| Formula | Case | Method | Remark | E_seg at the most favorable segregation site, relative to a substitutional site in bulk W (negative if bound) [eV] |
|---|---|---|---|---|
| F at the Σ3 (111)[1-10] symmetric tilt grain boundary in bcc W | one solute atom per 0.70 nm² | r2SCAN meta-GGA | this method missed its lab check | -3.06 |